DFT results

Calculations on SnNb3S6 (P6322) with DFT (PBE) yield a formation energy from the elements of -1.07 eV atom⁻¹.